formula	case	theory	remark	initial-state O 1s core-level shift (CLS) from the mean O binding energy in the defect-free film [eV]	O 1s binding energy shift without final-state effects, relative to the same atom in the absence of the defect [eV]
a-InGaZnO₄ model prepared by cooling at 270 K/ps	O atom (bonded to 2 In, 1 Ga and 1 Zn; 2.53 Å from the defect) at an O vacancy holding two H (charge 0; as two H on metals; the missing O was bonded to 2 In and 2 Ga; nearest metals Ga at 1.8 Å, In at 2.1 Å, Ga at 2.4 Å, In at 2.5 Å and In at 3.6 Å)	r2SCAN	not checked against measurements; a learned potential made the glass; with the core hole its sign may differ	0.41	0.34